compound & space group & case & method & remark & E_site at d = 0.0 Å from the fault center (next to 6 Ge) [eV] \\
\hline
Ge & Fd-3m & interstitial Cr at the coherent twin boundary on (111), charge +1, relative to its lowest site in the bulk & HSE06 on r²SCAN geometries (VASP) & not checked against measurements & -0.111 \\